Computed values

Ba2Mg(CO3)2(C2O4) (P-1) by PBE0 -> formation energy -2.08 eV/atom
Ni(CN)Cl (Immm) by r²SCAN -> magnetic moment per atom 0.00 Bohr magnetons per atom
BaBe2N2 (I4/mcm, tetragonal) by diffusion Monte Carlo on cohesion (with LDA's fixed nodes, against r2SCAN+rVV10) -> ΔE_coh (DMC − DFT) -0.27 eV/atom
LiMg2Os3 (R-3m) by r²SCAN -> calculated VBM–CBM gap 0.00 eV
Tm3NiGe4 (Cc) by GGA-PBE (remark: 4f moments left out) -> magnetic moment per atom 0.00 Bohr magnetons per atom
LiNi2H3 (C2/c) by r²SCAN -> magnetic moment per atom 0.00 Bohr magnetons per atom
Ba2Cu3O5 (P-62m) by r²SCAN -> mass density 5.48 g/cm^3, E_hull (compound itself excluded from the hull) 61 meV atom⁻¹, cohesion energy 4.57 eV/atom
cubic perovskite NH4MnCl3 (P-43m, cubic) by r2SCAN+rVV10 -> largest local moment 4.36 μB, magnetization 0.00 T, energy of the lowest non-ferromagnetic order relative to the ferromagnetic state -78 meV per magnetic atom [experiment: NH4MnCl3 (cubic, orthorhombically distorted below TN, Pm-3m): ordered moment = 5 μB (for Mn, 4.2 K)]
CoPd2Te2 (R-3m, rhombohedral) by r²SCAN -> magnetic moment per atom 0.00 Bohr magnetons per atom
HgPtO2 (P2_1/c, monoclinic) by r2SCAN+D4 -> mass density 11.98 g/cm^3, E_hull (compound itself excluded from the hull) 67 meV atom⁻¹
SrCu2Pb2 (P4/nmm, tetragonal) by r²SCAN -> formation energy -0.21 eV/atom
VB3O6 (P-1, triclinic) by r2SCAN+U -> B 35 GPa, rigidity modulus 27 GPa, Young modulus 64 GPa
Rb2TlFeF6 (Fm-3m, cubic), element: Fe by r2SCAN+U+V -> average linear-response Hubbard U (r2SCAN) 4.71 eV, average metal–ligand intersite Hubbard V from linear response (r2SCAN) 1.35 eV
Cs2Hf4O9 (C2/m) by r2SCANh -> average volume per atom 17.2 Å^3/atom
K8LaCo (P-3m1, trigonal) by r²SCAN -> average volume per atom 60.1 Å^3/atom
Ca2Hg2FeO5 (R3m, rhombohedral) by r2SCAN+U -> formation energy -1.93 eV/atom
W2Br3Cl3 (P-62m, hexagonal) by HSE06+D3 -> magnetic moment per atom 0.00 Bohr magnetons per atom
WMoF6 (P4/mmm) by r2SCAN+U -> E_hull (compound itself excluded from the hull) 29 meV atom⁻¹
GdAl4C4 (P-3m1) by r²SCAN -> rigidity modulus 96 GPa, Young modulus 241 GPa
MgHgO2 (R-3m) by r²SCAN -> mass density 8.00 g/cm^3, E_hull (compound itself excluded from the hull) -2 meV atom⁻¹, cohesion energy 3.65 eV/atom
TlAlSe2 (C2/c, monoclinic) by GGA-PBE -> magnetic moment per atom 0.00 Bohr magnetons per atom
LiVF3 (P6_322, hexagonal) by r2SCAN+U -> formation energy -2.92 eV/atom
Zr9O (C2/m, monoclinic) by r²SCAN -> mass density 6.49 g/cm^3, E_hull (compound itself excluded from the hull) 33 meV atom⁻¹, cohesion energy 5.99 eV/atom, DOS(EF) 0.78 per eV per atom
NaLuHgF6 (P-1) by PBE0 -> formation energy -3.04 eV/atom